First-principles data

product adduct in the gas-phase ligand-exchange reaction of InF3 with SiCl(CH3)3 to give InClF2 and SiF(CH3)3, total electron spin 0 by ωB97X-D3(BJ) => In-F distance (bond that the reaction breaks) 2.23 Å, In-F Mayer bond order (bond that the reaction breaks) 0.23, Si-Cl distance (bond that the reaction breaks) 5.17 Å, Si-Cl Mayer bond order (bond that the reaction breaks) 0.00, In-Cl distance (bond that the reaction forms) 2.28 Å, In-Cl Mayer bond order (bond that the reaction forms) 1.04
the gas-phase protolysis InF3 + CH3C(O)OH → In(CH3C(O)O)F2 + HF by ωB97X-D3(BJ) => In-F distance (reacting bond in the first reactant) 1.92 Å, In-F Mayer bond order (reacting bond in the first reactant) 0.91, Hirshfeld charge on the In in the first reactant 0.99 e, H-O distance (reacting bond in the second reactant) 0.97 Å, H-O Mayer bond order (reacting bond in the second reactant) 0.95
gas-phase ligand exchange between InHF2 and AlH3 to form InH2F and AlH2F by ωB97X-D3(BJ) => In-F distance (reacting bond in the first reactant) 1.94 Å, In-F Mayer bond order (reacting bond in the first reactant) 0.86, Hirshfeld charge on the In in the first reactant 0.80 e, Al-H distance (reacting bond in the second reactant) 1.59 Å, Al-H Mayer bond order (reacting bond in the second reactant) 0.95, Hirshfeld charge on the Al in the second reactant 0.49 e